Simulation summary

Q: What does HSE06 give for a substitutional N dopant complexed with a substitutional Al dopant in cubic diamond (carbon) (ground-state configuration in each charge state)?
A: The relaxation volume (charge -1, Fermi level at the valence band top) is 11.3 Å³, the relaxation volume (charge -1, Fermi level at the conduction band bottom) is 10.4 Å³, the slope of the formation energy with tensile biaxial strain in the (001) plane (charge -1, Fermi level at the valence band top, minimum over orientations) is -642 meV/%, the slope of the formation energy with tensile biaxial strain in the (001) plane (charge -1, Fermi level at the valence band top, maximum over orientations) is -462 meV/%, the slope of the formation energy with tensile strain under uniaxial stress along [110] (charge -1, Fermi level at the valence band top, minimum over orientations) is -397 meV/% and the slope of the formation energy with tensile strain under uniaxial stress along [110] (charge -1, Fermi level at the valence band top, maximum over orientations) is -218 meV/%.

Task: estimate the LDA result for lithium-substituted zincblende Zn0.67Mg0.33O with a cation-site dopant fraction of 8.33% balanced by vacancies at 4.17% of the oxygen positions (zero stress, one Zn28Mg16Li4O46 special quasirandom structure (SQS)) (remark: not checked against measurements).
Answer: lattice constant a 4.504 Å

Task: estimate the RPBE + defect scattering theory result for a Cl interstitial defect in trigonal Cu2Al3 in P-3m1, no. 164 (displacing one Cu atom from its lattice site) (remark: not checked against measurements; less reliable, as a host atom has left its site).
Answer: residual resistivity in the dilute limit (averaged over directions) 27.0 μΩ cm per at.%

Task: estimate the optB88-vdW//rev-vdW-DF2 result for the reaction CH3OH* → CH2OH* + H* on Ir(111) precovered with 1.9 (MeCp) per nm² (1.61 nm² cell) (remark: the same calculation in rev-vdW-DF2 missed its lab check on clean surfaces' barriers).
Answer: activation barrier from the adsorbed reactant 0.88 eV and reverse activation barrier from the separately adsorbed products 0.92 eV